Simulation summary

When Ag3 Hf1 Na1 O4 [P4̄3m, #215] is calculated with DFT (PBEsol), the density is 5.627 g/cm^3, the average nearest-neighbour interatomic distance is 2.195 angstrom, the lattice parameter a is 5.581 angstrom and the avg. NN distance at the O site (5 neighbors) is 2.353 angstrom.

When Ag1 H4 N1 Se4 W1 [I4̄, #82] is calculated with HSE06+D3, the energy at which optical absorption first reaches 10 per micrometre is 2.304 eV, the R(589 nm) is 26.93 %, the real refractive index (589 nm) is 3.157, the k at 589 nm is 0.018, the real refractive index (193 nm) is 1.951 and the k at 193 nm is 1.290.

We ran DFT (PBEsol) on Al8 Bi3 P5 [Amm2, #38] and found that its formation energy is -0.2 eV/atom.

We ran DFT (PBEsol) on Ge1 Li1 Na1 O6 Te1 [R3, #146] (biaxially strained by -1% in the (0001) plane) and found that its calculated electronic band gap is 3.2 eV.

When Cs1 Te4 Tl1 Y2 [P6̄m2, #187] is calculated with SG4 (remark: without LO-TO splitting), the highest phonon wavenumber at q = 0 (without LO–TO splitting) is 191 cm⁻¹.

When C2 Cl16 Si6 [P1̄, #2] (at p = 1.5 GPa) is calculated with rVV10, the min. optical phonon freq. at Γ (imag. as negative) is 34.48 cm⁻¹.

When Ge1 Pd1 Ti1 [Pnma, #62] (at p = 10 GPa) is calculated with r2SCAN meta-GGA, the maximum first-shell bond length around germanium is 2.750 angstrom and the volume strain εV is -5.244 %.

We ran BEEF-vdW on Co2 In1 Ni2 U1 [Imm2, #44] (remark: doubtful: it includes the strain energy of another functional's geometry) and found that its formation energy is -0.1 eV/atom.